DFT results

orthorhombic CaNiIn4 (space group Cmcm)
functional: r²SCAN+rVV10, from the optical spectrum
free-carrier plasma energy: 5.16 eV

rhombohedral Ba2PtGa (space group R3m)
functional: r²SCAN, from the optical spectrum
free-carrier plasma energy: 2.93 eV

orthorhombic La2In3Sn3 (space group Pmmm)
functional: r²SCAN, from the optical spectrum
free-carrier plasma energy: 5.91 eV

cubic BaFeO3
functional: r²SCAN, from the optical spectrum
free-carrier plasma energy: 3.31 eV

orthorhombic Y3Cu4Si4 (space group Immm), wavelength: 1550, thickness: 10
functional: r²SCAN, from the optical spectrum
free-carrier plasma energy: 3.14 eV

trigonal BiMn2O6 (space group P-31m)
functional: r²SCAN, from the optical spectrum
free-carrier plasma energy: 1.92 eV

hexagonal MnAl2Si (space group P63/mmc)
functional: r²SCAN, from the optical spectrum
free-carrier plasma energy: 3.08 eV

orthorhombic Ac2Hg5 (space group Ibam)
functional: r²SCAN, from the optical spectrum
free-carrier plasma energy: 3.12 eV

monoclinic Y4CI5 (space group C2/m)
functional: r²SCAN, from the optical spectrum
free-carrier plasma energy: 1.66 eV

orthorhombic CaNi2Cu3 (space group Cmmm)
functional: r²SCAN, from the optical spectrum
free-carrier plasma energy: 4.09 eV

CaPdBi2 (space group P4/nmm)
functional: r²SCAN, from the optical spectrum
free-carrier plasma energy: 4.91 eV

tetragonal Sc2Rh5P2 (space group P4/mmm)
functional: r²SCAN+rVV10, from the optical spectrum
free-carrier plasma energy: 3.61 eV